According to ωB97M-V/SMD//B3LYP-D4, the reaction HF + SiH(OH)(GeH₃)₂ → SiHF(GeH₃)₂ + H₂O in aqueous solution (in pure water, 1 M undissociated molecules, continuum solvation only) (remark: checked against only a few measurements; the continuum hydrates HF too weakly) has a Gibbs free energy of reaction at 25 °C of -32.8 kJ/mol and an electronic energy change of the reaction of -41.2 kJ/mol.
According to ωB97M-V/SMD//B3LYP-D4, the reaction H₂O + Ge(GeH₃)₂(OGeH₃)₂ → GeH₄ + Ge(OH)(GeH₃)(OGeH₃)₂ in aqueous solution (in pure water, 1 M undissociated molecules, continuum solvation only) (remark: checked against only a few measurements) has a Gibbs free energy of reaction at 25 °C of -26.1 kJ/mol and an electronic energy change of the reaction of -8.0 kJ/mol.
According to DLPNO-CCSD(T)/CBS//B3LYP-D4 plus ωB97M-V/SMD solvation, the reaction SiH₂(NH₂)₂ + H₂O → SiH(OH)(NH₂)₂ + H₂ in aqueous solution (in pure water, 1 M undissociated molecules, continuum solvation only) (remark: checked against only a few measurements) has a Gibbs free energy of reaction at 25 °C of -87.8 kJ/mol.
According to DLPNO-CCSD(T)/CBS//B3LYP-D4 plus ωB97M-V/SMD solvation, the aqueous reaction H3PO4 + Al(OH)2(OAlCl2(H2O))(H2O) → P(O)(OH)2(OAlCl2(H2O)) + Al(OH)3(H2O) (undissociated molecules at 1 mol/L in pure water, no explicit solvent) (remark: checked against only a few measurements) has a Gibbs free energy of reaction at 25 °C of 5.8 kJ/mol.
At the LC-ωPBE-D3(BJ)/SMD//B3LYP-D4 level, the aqueous reaction HF + Si(OH)3(CH2SiF3) → Si(OH)3(CH3) + SiF4 (undissociated molecules at 1 mol/L in pure water, no explicit solvent) (remark: checked against only a few measurements; the continuum hydrates HF too weakly) shows a Gibbs free energy of reaction at 25 °C of -86.9 kJ/mol.
According to r2SCAN-D4/SMD//B3LYP-D4, the reaction H₂O₂ + Sn(OH)(OSnOH) → Sn(OH)(OOH) + Sn(OH)₂ in aqueous solution (in pure water, 1 M undissociated molecules, continuum solvation only) (remark: checked against only a few measurements) has a Gibbs free energy of reaction at 25 °C of -7.8 kJ/mol.
At the ωB97M-V/SMD//B3LYP-D4 level, the reaction H₂O + SiF₃(SiH₂OH) → SiH₃(OH) + SiF₃(OH) in aqueous solution (in pure water, 1 M undissociated molecules, continuum solvation only) (remark: checked against only a few measurements) shows a Gibbs free energy of reaction at 25 °C of -129.8 kJ/mol and an electronic energy change of the reaction of -113.1 kJ/mol.
At the ωB97M-V/C-PCM//B3LYP-D4 level, the reaction HBr + Cd(OH)(SeH)(H₂O)₂ → CdBr(OH)(H₂O)₂ + SeH₂ in aqueous solution (in pure water, 1 M undissociated molecules, continuum solvation only) (remark: checked against only a few measurements) shows a Gibbs free energy of reaction at 25 °C of -44.1 kJ/mol.
At the LC-ωPBE-D3(BJ)/SMD//B3LYP-D4 level, the reaction HF + Se(GeH₃)(GeH₂OH) → SeH(GeH₃) + GeH₂F(OH) in aqueous solution (in pure water, 1 M undissociated molecules, continuum solvation only) (remark: checked against only a few measurements; the continuum hydrates HF too weakly) shows a Gibbs free energy of reaction at 25 °C of -12.9 kJ/mol.
According to LC-ωPBE-D3(BJ)/SMD//B3LYP-D4, the aqueous reaction H2O + H16Ge10O2 (SMILES [OH][Ge]1([OH])[GeH]2[GeH2][GeH]3[GeH2][GeH]([GeH2]2)[GeH2][GeH]1[GeH2]3) → H18Ge10O3 (SMILES [OH][Ge]([OH])([OH])[GeH]1[GeH2][GeH]2[GeH2][GeH2][GeH2][GeH]([GeH2]2)[GeH2]1) (in pure water, 1 M undissociated molecules, continuum solvation only) (remark: checked against only a few measurements) has a Gibbs free energy of reaction at 25 °C of 24.4 kJ/mol.
At the ωB97M-V/C-PCM//B3LYP-D4 level, the reaction CH₃C(O)OOH + Si(OH)₂(CH₃)(OSiH₃) → CH₃COOH + Si(OH)₂(OCH₃)(OSiH₃) in aqueous solution (in pure water, 1 M undissociated molecules, continuum solvation only) (remark: checked against only a few measurements) shows a Gibbs free energy of reaction at 25 °C of -329.9 kJ/mol.
At the LC-ωPBE-D3(BJ)/SMD//B3LYP-D4 level, the reaction Si(OH)(CH₃)₂(OSiH₃) + H₂O₂ → Si(OH)(CH₃)₂(OOH) + SiH₃(OH) in aqueous solution (in pure water, 1 M undissociated molecules, continuum solvation only) (remark: checked against only a few measurements) shows a Gibbs free energy of reaction at 25 °C of 26.8 kJ/mol.
At the ωB97M-V/SMD//B3LYP-D4 level, the reaction HF + SiF₃(SiH₂SiH₃) → SiF₄ + Si₂H₆ in aqueous solution (in pure water, 1 M undissociated molecules, continuum solvation only) (remark: checked against only a few measurements; the continuum hydrates HF too weakly) shows a Gibbs free energy of reaction at 25 °C of -128.7 kJ/mol and an electronic energy change of the reaction of -119.2 kJ/mol.
At the DLPNO-CCSD(T)/CBS//B3LYP-D4 plus ωB97M-V/SMD solvation level, the transformation of Si(NH₂)₃(OSiF₃) plus H₃PO₄ into Si(OH)(NH₂)₃ plus SiF₃(OP(O)(OH)₂) under aqueous conditions (in pure water, 1 M undissociated molecules, continuum solvation only) (remark: checked against only a few measurements) shows a Gibbs free energy of reaction at 25 °C of 33.1 kJ/mol.
At the LC-ωPBE-D3(BJ)/SMD//B3LYP-D4 level, the aqueous reaction CH3C(O)OOH + SiF(OH)2(CH3) → CH3COOH + SiF(OH)2(OCH3) (undissociated molecules at 1 mol/L in pure water, no explicit solvent) (remark: checked against only a few measurements) shows a Gibbs free energy of reaction at 25 °C of -323.7 kJ/mol.
At the DLPNO-CCSD(T)/CBS//B3LYP-D4 plus ωB97M-V/SMD solvation level, the reaction H₂O₂(aq) + Si(OH)₃(Si(GeH₃)(SiH₃)₂)(aq) → H₂O(aq) + Si(OH)₃(OSi(GeH₃)(SiH₃)₂)(aq) (in pure water, 1 M undissociated molecules, continuum solvation only) (remark: checked against only a few measurements) shows a Gibbs free energy of reaction at 25 °C of -522.6 kJ/mol.